DFT results

monoclinic ordered NbAs0.25P0.75 (space group No. 5) ([010] axis strained uniaxially by -3%) was studied in GGA-PBE, where its maximum distance from Nb to its first-shell neighbors equals 2.583 Å and its mean strain normal to the load axis equals 0.778 %.
orthorhombic ordered Ta0.25Nb0.75O2 (space group No. 65) was studied in r2SCAN meta-GGA, where its maximum distance from Nb to its first-shell neighbors equals 2.177 Å.
Within r2SCAN meta-GGA, ZrTiNb4N6 (space group C2) (+0.8% biaxial strain in the (001) plane) is found to have a maximum distance from Nb to its first-shell neighbors of 2.312 Å and an out-of-plane strain ε⊥ for the (001) orientation of -0.793 %.
Within GGA-PBEsol, orthorhombic Ti2ZrNbGe2Si6 (space group No. 21) (biaxially strained by -0.8% in the (010) plane) is found to have a maximum distance from Nb to its first-shell neighbors of 2.766 Å and an out-of-plane strain ε⊥ for the (010) orientation of 0.338 %.
monoclinic YNb (space group No. 8) ([100] axis strained uniaxially by -2%) was studied in GGA-PBE, where its maximum distance from Nb to its first-shell neighbors equals 3.357 Å and its mean strain normal to the load axis equals 0.875 %.
K2TaNbO6 (space group Amm2) was studied in GGA-PBEsol, where its maximum distance from Nb to its first-shell neighbors equals 2.107 Å.
monoclinic Hf2Nb2Mo2C5 (space group No. 8) (biaxially strained by +0.8% in the (001) plane) was studied in r2SCAN meta-GGA, where its maximum distance from Nb to its first-shell neighbors equals 2.315 Å and its out-of-plane strain ε⊥ for the (001) orientation equals -0.472 %.
Within GGA-PBEsol, m-lanthanum niobate (biaxially strained by -1% in the (010) plane) is found to have a maximum distance from Nb to its first-shell neighbors of 1.924 Å and an out-of-plane strain ε⊥ for the (010) orientation of 0.949 %.
Ta3NbO10 (space group Pm) (+1% uniaxial strain along [010]) was studied in GGA-PBE, where its maximum distance from Nb to its first-shell neighbors equals 2.252 Å and its mean strain normal to the load axis equals -0.085 %.
Within r2SCAN meta-GGA, orthorhombic TaNbCN (space group No. 25) ([010] axis strained uniaxially by +2%) is found to have a maximum distance from Nb to its first-shell neighbors of 2.269 Å and a mean strain normal to the load axis of -0.425 %.
orthorhombic Nb3Mo3PtAl (space group No. 25) (biaxially strained by -1.5% in the (100) plane) was studied in GGA-PBEsol, where its maximum distance from Nb to its first-shell neighbors equals 3.094 Å and its out-of-plane strain ε⊥ for the (100) orientation equals 0.933 %.
Within GGA-PBEsol, orthorhombic TiNbSi2 (space group No. 71) is found to have a maximum distance from Nb to its first-shell neighbors of 2.900 Å.